Computed values

Q: What does MS-PBEl give for Hf4SeS [P-6m2]?
A: The density of states within about 0.4 eV of the Fermi level is 0.453 states/eV per atom.

Q: What does MS1 give for ω-Ti?
A: The density of states within about 0.4 eV of the Fermi level is 1.018 states/eV per atom.

Q: What does AM05 give for Cl replacing Fe (Cl_{Fe}) (4-fold site) in cubic Fe3O4 (1 in 12)?
A: The density of states within about 0.4 eV of the Fermi level is 1.086 states/eV per atom, the spin polarisation near the Fermi level is -24.18 %, the net spin moment of the cell is 43.76 μB and the largest spin moment on one atom is 3.831 μB.

Q: What does WC give for neutral Sc on the Al site (Sc_{Al}) in Sc3RuAl2 [P4/mmm] (24-atom cell)?
A: The density of states within about 0.4 eV of the Fermi level is 0.614 states/eV per atom.